## amorphous SiO2 on β-Ga2O3(-201), O atom (bonded to 2 Si at 1.62 to 1.64 Å with an angle of 154°; 6.2 Å into the amorphous SiO2 from the interface) in a stack
r2SCAN ΔSCF on HSE06 geometries results
remark: atoms' shifts narrowly missed their lab check; one small model of the interface; includes this model's interface dipole
core-level O 1s binding-energy shift (relative to the mean line inside the β-Ga2O3): 1.61 eV

## a-Al2O3-coated a-SiO2, O atom (bonded to 4 Al at 1.75 to 2.28 Å; 2.1 Å from the defect's centre; 5.5 Å into the amorphous Al2O3 from the interface) at an O vacancy (charge +2; 4.4 Å into the amorphous Al2O3 from the interface) in a stack
PBEsol ΔSCF on HSE06 geometries results
remark: atoms' shifts narrowly missed their lab check; one small model of the interface; includes a wider rearrangement of the stack; not converged with the cell's size
core-level O 1s binding-energy shift (relative to the same atom without the defect): 1.01 eV
initial-state part of the O 1s shift (relative to the same atom without the defect): 1.41 eV

## amorphous InZnO_x (In/Zn = 1/2), O atom (neighbours Zn at 1.99 Å (which has 5 O), Zn at 2.00 Å (4 O), Zn at 2.01 Å (4 O), In at 2.15 Å (5 O); 2.54 Å from the defect) at interstitial H (charge -1; as H on metal; nearest metals Zn at 1.6 Å, Zn at 1.8 Å, Zn at 2.3 Å, Zn at 3.1 Å and In at 3.3 Å)
LAK ΔSCF on r2SCAN geometries results
remark: not checked against measurements; a learned potential made the glass; usually not the lowest form at this charge; includes a lasting rearrangement of the glass; without the cell's charged background, about 0.2 eV higher per unit of positive charge
core-level O 1s binding-energy shift (relative to its element's mean in the defect-free film): -0.47 eV

## tetragonal GeO2, oxygen divacancy, charge 0, atom: O with 2 Ge at 1.81 to 1.82 Å, 2.8 Å from the defect
PBEsol ΔSCF on r2SCAN geometries results
remark: such values missed their lab check
core-level O 1s binding-energy shift (relative to the perfect crystal): -1.05 eV

## ZrSiO4 (space group I41/amd, no. 141), hydrogen interstitial paired with a hydrogen interstitial, charge 0, atom: O with 1 Si at 1.62 Å and 2 Zr at 2.23 to 2.29 Å, 1.9 Å from the defect
r2SCAN ΔSCF results
remark: such values missed their lab check
core-level O 1s binding-energy shift (relative to the perfect crystal): -0.37 eV
initial-state part of the O 1s shift (relative to the perfect crystal): -0.33 eV
final-state (screening) part of the O 1s shift (relative to the perfect crystal): -0.04 eV

## a-Al2O3-coated a-InGa3Zn2O8, O atom (bonded to 3 Al at 1.75 to 1.97 Å; 5.6 Å into the amorphous Al2O3 from the interface) in a stack
PBEsol ΔSCF on HSE06 geometries results
remark: atoms' shifts narrowly missed their lab check; one small model of the interface; includes this model's interface dipole
core-level O 1s binding-energy shift (relative to the mean line inside the amorphous InGa3Zn2O8): 0.20 eV
initial-state part of the O 1s shift (relative to the mean line inside the amorphous InGa3Zn2O8): -0.97 eV
final-state (screening) part of the O 1s shift (relative to the mean line inside the amorphous InGa3Zn2O8): 1.17 eV

## amorphous HfO2 on amorphous SiO2, O atom (bonded to 1 Si at 1.63 Å and 1 Ti at 1.78 Å with an angle of 170°; bonded to the added Ti; 0.6 Å into the amorphous SiO2 from the interface) at Ti on Hf's site (charge 0; 0.4 Å into the amorphous HfO2 from the interface) in a stack
r2SCAN ΔSCF on HSE06 geometries results
remark: atoms' shifts narrowly missed their lab check; one small model of the interface
core-level O 1s binding-energy shift (relative to the same atom without the defect): -0.29 eV

## InGaZnO4 (space group P2/m, no. 10), phosphorus dopant on an oxygen site, Ga and Zn ordered in rows, charge +1, on the O site with 2 Ga at 1.90 Å and 2 Zn at 1.99 to 2.34 Å, atom: O with 1 P at 1.71 Å and 1 In at 2.13 Å, 1.7 Å from the defect
r2SCAN ΔSCF results
remark: such values missed their lab check
core-level O 1s binding-energy shift (relative to the same site in the perfect crystal): 1.29 eV
core-level O 1s binding-energy shift (relative to the mean over O's sites in the perfect crystal): 1.06 eV
initial-state part of the O 1s shift (relative to the same site in the perfect crystal): 1.27 eV
final-state (screening) part of the O 1s shift (relative to the same site in the perfect crystal): 0.02 eV

## amorphous HfO2 on single-layer WS2, O atom (bonded to 3 Hf at 2.00 to 2.11 Å; 3.8 Å from the defect's centre; 4.4 Å into the amorphous HfO2 from the interface) at an O dangling bond (backed by three Hf) (charge -1; 2.0 Å into the amorphous HfO2 from the interface) in a stack
r2SCAN ΔSCF on HSE06+D3(BJ) geometries results
remark: atoms' shifts narrowly missed their lab check; one small model of the interface
core-level O 1s binding-energy shift (relative to the mean line inside the amorphous HfO2 without the defect): -0.14 eV

## amorphous Si3N4 (NH2: 4.3 nm⁻², NH: 4.3 nm⁻²), O atom (in O2; bonded to O, and to Si of the surface) of reacted O2 (split into O (on N) and O (on Si)), at a coverage of 0.86/nm²
r2SCAN ΔSCF on r2SCAN+rVV10 geometries results
remark: not checked against measurements; one small patch, and a learned potential made the glass; the surface is metastable, as it has a lower form; other products may be lower; less sure, as electrons probably drifted into a level that the hole pulls down
core-level O 1s binding-energy shift (relative to O bonded to 2 H in gaseous H2O): -5.45 eV
final-state (screening) part of the O 1s shift (relative to O bonded to 2 H in gaseous H2O): -4.54 eV

## bare α-Al2O3(0001), O atom (in C2H3O2; bonded to C, and to Al of the surface) of reacted acetic acid (split into C2H3O2 (on Al) and H (on O)), coverage 0.73 per nm²
HSE06 ΔSCF on r2SCAN+rVV10 geometries results
remark: not checked against measurements; other products may be lower
core-level O 1s binding-energy shift (relative to O bonded to C in gaseous AcOH): -0.65 eV

## wurtzite ZnO, indium dopant on a zinc site paired with a vacancy on the zinc sublattice, charge -1, atom: O with 2 Zn at 1.91 Å and 1 In at 1.99 Å, 2.0 Å from the defect
r2SCAN ΔSCF results
remark: such values missed their lab check
core-level O 1s binding-energy shift (relative to the perfect crystal): -0.93 eV
initial-state part of the O 1s shift (relative to the perfect crystal): -0.94 eV
final-state (screening) part of the O 1s shift (relative to the perfect crystal): 0.01 eV

## amorphous GaZnO_x (Ga/Zn = 1/1), O atom (neighbours Ga at 1.89 Å (which has 4 O), Ga at 1.90 Å (5 O), Ga at 1.99 Å (4 O); 3.97 Å from the defect) at an O vacancy holding one H (charge +1; as H on metal; the missing O was bonded to 2 Ga and 1 Zn; nearest metals Zn at 1.9 Å, Ga at 2.1 Å, Ga at 2.2 Å, Ga at 3.2 Å and Zn at 3.2 Å)
LAK ΔSCF on r2SCAN geometries results
remark: not checked against measurements; a learned potential made the glass; without the cell's charged background, about 0.2 eV higher per unit of positive charge
core-level O 1s binding-energy shift (relative to its element's mean in the defect-free film): 0.31 eV

## a-HfO2-coated a-Al2O3, O atom (bonded to 2 Hf at 1.93 to 1.95 Å with an angle of 149°; 5.7 Å from the defect's centre; 4.8 Å into the amorphous HfO2 from the interface) at an O vacancy (charge 0; 1.7 Å into the amorphous HfO2 from the interface) in a stack
r2SCAN ΔSCF on HSE06 geometries results
remark: atoms' shifts narrowly missed their lab check; one small model of the interface
core-level O 1s binding-energy shift (relative to the mean line inside the amorphous HfO2 without the defect): -0.36 eV

## pristine GaAs (110) facet, O atom (in O2; bonded to O, and to As and Ga of the surface) of reacted O3 (split into O2 (on As and Ga) and O (on Ga)), at a coverage of 0.74/nm²
r2SCAN ΔSCF on r2SCAN+rVV10 geometries results
remark: not checked against measurements; other products may be lower; less sure, as electrons probably drifted into a level that the hole pulls down
core-level O 1s binding-energy shift (relative to O bonded to 2 O in gaseous O3): -9.70 eV
final-state (screening) part of the O 1s shift (relative to O bonded to 2 O in gaseous O3): -4.52 eV

## Ru(0001) surface with a 1/4 ML p(2×2) oxygen adlayer in hcp hollow sites, O atom (bonded to C, and to Ru of the surface) of intact adsorbed EtCOOH, at a coverage of 0.99/nm²
PBEsol ΔSCF on r2SCAN+rVV10 geometries results
remark: not checked against measurements
core-level O 1s binding-energy shift (relative to O bonded to C in gaseous EtCOOH, after adding the adsorbate-free surface's work function): -0.67 eV

## amorphous InZnO_x (In/Zn = 1/5), O atom (neighbours Zn at 2.01 Å (which has 4 O), Zn at 2.02 Å (4 O), In at 2.07 Å (4 O), Zn at 2.13 Å (5 O); 2.55 Å from the defect) at an O vacancy (charge 0; the missing O was bonded to 3 In and 2 Zn; nearest metals In at 1.5 Å, Zn at 2.2 Å, Zn at 2.3 Å, In at 2.6 Å and In at 2.6 Å)
r2SCAN ΔSCF results
remark: not checked against measurements; a learned potential made the glass
core-level O 1s binding-energy shift (relative to its element's mean in the defect-free film): 0.32 eV

## OH-terminated amorphous HfO2 (6.7 OH nm⁻²), O atom (bonded to C, and to Hf of the surface) of intact adsorbed tBuCOOH, at a coverage of 0.84/nm²
HSE06 ΔSCF on r2SCAN+rVV10 geometries results
remark: not checked against measurements; one small patch, and a learned potential made the glass; at best metastable, as a reacted form is lower
core-level O 1s binding-energy shift (relative to O bonded to C in gaseous tBuCOOH): -0.75 eV

## non-crystalline In–Ga–Zn oxide with [In]:[Ga]:[Zn] = 5:1:6, O atom (of a hydroxyl; neighbours Zn at 2.02 Å (which has 4 O), In at 2.13 Å (5 O), In at 2.52 Å (6 O); H at 1.014 Å; 1.01 Å from the defect) at interstitial H (charge +1; as a hydroxyl; nearest metals Zn at 2.5 Å, In at 2.5 Å, Ga at 2.6 Å, Zn at 2.7 Å and Zn at 3.0 Å)
r2SCAN ΔSCF results
remark: a learned potential made the glass; includes a lasting rearrangement of the glass; without the cell's charged background, about 0.2 eV higher per unit of positive charge
core-level O 1s binding-energy shift (relative to its element's mean in the defect-free film): 1.16 eV

## amorphous InZnO_x (In/Zn = 5/1), O atom (of a hydroxyl; neighbours In at 2.17 Å (which has 6 O), In at 2.17 Å (5 O), In at 2.18 Å (5 O); H at 1.048 Å; 1.05 Å from the defect) at interstitial H (charge -1; as a hydroxyl; nearest metals In at 2.7 Å, In at 2.8 Å, In at 2.8 Å, In at 2.8 Å and In at 2.9 Å)
HSE06 ΔSCF on r2SCAN geometries results
remark: a learned potential made the glass; metals trap two of the electrons, and in HSE06 such forms are almost never as stable as charge +1; includes a lasting rearrangement of the glass; without the cell's charged background, about 0.2 eV higher per unit of positive charge
core-level O 1s binding-energy shift (relative to its element's mean in the defect-free film): 0.78 eV

## silanol-terminated SiO2 (α-cristobalite, (101) face) with 4.9 single ≡Si–OH sites per nm², O atom (in Cl3H2HfO3Si; bonded to H and Hf; accepting an H bond from O; one of 2 alike) of the adsorbed product of the step Hf-O-H* + SiCl4 → Hf-O-SiCl3* + HCl (earlier: HfCl4 binds at O-H and loses Cl as HCl, then H2O replaces the grafted group's Cl with OH, releasing HCl (three times)), at a coverage of 0.61/nm²
r2SCAN ΔSCF on r2SCAN+rVV10 geometries results
remark: not checked against measurements; the product may have lower forms
core-level O 1s binding-energy shift (relative to O bonded to 2 H in gaseous H2O): -2.00 eV
initial-state part of the O 1s shift (relative to O bonded to 2 H in gaseous H2O): 0.51 eV
final-state (screening) part of the O 1s shift (relative to O bonded to 2 H in gaseous H2O): -2.51 eV

## amorphous layers of HfO2 and SiO2 between TiN(001) contacts with 1.7 × 10¹⁴ cm⁻² of additional oxygen, added O atom (bonded to 6 Ti at 2.14 to 2.23 Å; 4.2 Å into the electrode from the electrode's outer plane against the amorphous HfO2) at O on N's site (4.2 Å into the electrode from the electrode's outer plane against the amorphous HfO2) in a stack
LAK ΔSCF on r2SCAN geometries results
remark: atoms' shifts narrowly missed their lab check; one small model of the interface; the shift's zero is unsure by a few tenths of an eV; includes this model's interface dipole
core-level O 1s binding-energy shift (relative to the mean line 3 to 5.5 Å from the metal in the amorphous HfO2 without the defect): 0.13 eV

## amorphous In-Ga-Zn oxide (In:Ga:Zn = 10:1:1), O atom (neighbours In at 2.11 Å (which has 6 O), In at 2.13 Å (4 O), In at 2.18 Å (6 O), In at 2.26 Å (5 O); 2.7 Å from the defect) at an O vacancy holding two H (charge 0; as two H on metals; the missing O was bonded to 4 In; nearest metals In at 2.1 Å, In at 2.2 Å, In at 2.3 Å, In at 2.3 Å and In at 3.4 Å)
r2SCAN ΔSCF results
remark: not checked against measurements; a learned potential made the glass
core-level O 1s binding-energy shift (relative to its element's mean in the defect-free film): 0.11 eV

## La-doped HfO2/SiO2 bilayer on the Si(001) substrate, O atom (bonded to 2 Si at 1.61 to 1.62 Å with an angle of 125°; 2.3 Å into the amorphous SiO2 from the SiO2/HfO2 interface nearest the channel's upper face) in a stack
HSE06 ΔSCF results
remark: atoms' shifts narrowly missed their lab check; one small model of the interface
core-level O 1s binding-energy shift (relative to the mean line inside the amorphous SiO2 on the channel's upper face): -0.11 eV

## non-crystalline In–Ga–Zn oxide with [In]:[Ga]:[Zn] = 3:1:2, O atom (neighbours Ga at 1.86 Å (which has 3 O), Zn at 1.89 Å (4 O), In at 2.12 Å (5 O); 2.38 Å from the defect) at an O vacancy holding one H (charge -1; as H on metal; the missing O was bonded to 2 In and 1 Ga; nearest metals In at 2.0 Å, In at 2.3 Å, Ga at 2.4 Å, Ga at 3.0 Å and Zn at 3.5 Å)
LAK ΔSCF on r2SCAN geometries results
remark: not checked against measurements; a learned potential made the glass; metals trap two of the electrons, and in HSE06 such forms are almost never as stable as charge +1; without the cell's charged background, about 0.2 eV higher per unit of positive charge
core-level O 1s binding-energy shift (relative to its element's mean in the defect-free film): -0.44 eV

## amorphous In-Ga oxide (In:Ga = 1:1), O atom (of those within 4 Å) whose 1s level changes most at an O vacancy (charge +2)
LAK ΔSCF on r2SCAN geometries results
remark: not checked against measurements; a learned potential made the glass; without the cell's charged background, about 0.2 eV higher per unit of positive charge; some sites include a lasting rearrangement of the glass
core-level O 1s binding-energy shift (relative to its element's mean in the defect-free film, mean over 16 sites): 0.31 eV
core-level O 1s binding-energy shift (relative to its element's mean in the defect-free film, lowest of 16 sites): -0.83 eV
core-level O 1s binding-energy shift (relative to its element's mean in the defect-free film, highest of 16 sites): 1.09 eV
core-level O 1s binding-energy shift (relative to its element's mean in the defect-free film, mean over the 4 sites where it's bonded to 2 In and 1 Ga): 0.28 eV
core-level O 1s binding-energy shift (relative to its element's mean in the defect-free film, mean over the 6 sites where it's bonded to 1 In and 2 Ga): 0.19 eV

## 2H-MoS2, chlorine dopant on a sulfur site paired with an oxygen dopant on a sulfur site, 2H polytype, at the measured lattice, charge +1, atom: O with 3 Mo at 2.05 Å, part of the defect
HSE06 ΔSCF on r2SCAN geometries results
remark: such values missed their lab check
core-level O 1s binding-energy shift (relative to O on S's site at charge 0): 0.59 eV

## amorphous HfO2 sandwiched between TiN(001) electrodes with 5.2 additional O atoms/nm², O atom (bonded to 3 Hf at 2.01 to 2.29 Å; 4.2 Å into the amorphous HfO2 from the electrode's outer plane) in a stack
r2SCAN ΔSCF results
remark: atoms' shifts narrowly missed their lab check; one small model of the interface; the stack has a lower, rebuilt form; the shift's zero is unsure by a few tenths of an eV
core-level O 1s binding-energy shift (relative to the mean line 3 to 5.5 Å from the metal in the amorphous HfO2): 0.31 eV

## pristine Ta(110), O atom (in CO; bonded to C, and to 3 Ta of the surface) of the adsorbed product of the step Ru(dmbd)(CO)3 → Ru(dmbd)(CO)2* + CO* (dmbd = 2,3-dimethylbutadiene), at a coverage of 0.81/nm²
r2SCAN ΔSCF on r2SCAN+rVV10 geometries results
remark: not checked against measurements; the product may have lower forms
core-level O 1s binding-energy shift (relative to O bonded to C in gaseous Ru(dmbd)(CO)3, after adding the adsorbate-free surface's work function): -2.01 eV
initial-state part of the O 1s shift (relative to O bonded to C in gaseous Ru(dmbd)(CO)3, after adding the adsorbate-free surface's work function): 1.04 eV
final-state (screening) part of the O 1s shift (relative to O bonded to C in gaseous Ru(dmbd)(CO)3, after adding the adsorbate-free surface's work function): -3.05 eV

## monoclinic HfO2(001) between Ti3AlC(001) electrodes, O atom (bonded to 1 Al at 1.87 Å and 2 Hf at 2.02 to 2.21 Å; 1.7 Å into the monoclinic HfO2(001) from the electrode's outer plane) in a stack
r2SCAN ΔSCF results
remark: atoms' shifts narrowly missed their lab check; one small model of the interface; the stack's own moments are left out; the shift's zero is unsure by a few tenths of an eV
core-level O 1s binding-energy shift (relative to the mean line 3 to 5.5 Å from the metal in the monoclinic HfO2(001)): -0.71 eV

## amorphous In-Ga-Zn oxide (In:Ga:Zn = 5:1:3), O atom (neighbours Zn at 1.89 Å (which has 3 O), In at 2.18 Å (5 O), In at 2.27 Å (5 O), In at 2.27 Å (5 O); 2.61 Å from the defect) at an O vacancy (charge +2; the missing O was bonded to 2 In and 2 Zn; nearest metals Zn at 2.3 Å, In at 2.6 Å, Zn at 2.8 Å, In at 2.8 Å and Ga at 3.1 Å)
LAK ΔSCF on r2SCAN geometries results
remark: not checked against measurements; a learned potential made the glass; includes a lasting rearrangement of the glass; without the cell's charged background, about 0.2 eV higher per unit of positive charge
core-level O 1s binding-energy shift (relative to its element's mean in the defect-free film): 1.07 eV

## monoclinic ZrO2 (space group P21/c), Si on Zr's site next to interstitial O, charge 0, atom: O with 1 O at 1.46 Å, 1 Si at 1.75 Å and 1 Zr at 2.44 Å, part of the defect
r2SCAN ΔSCF results
remark: such values missed their lab check
core-level O 1s binding-energy shift (relative to the mean over O's sites in the perfect crystal): 2.15 eV
initial-state part of the O 1s shift (relative to the mean over O's sites in the perfect crystal): 1.79 eV
final-state (screening) part of the O 1s shift (relative to the mean over O's sites in the perfect crystal): 0.36 eV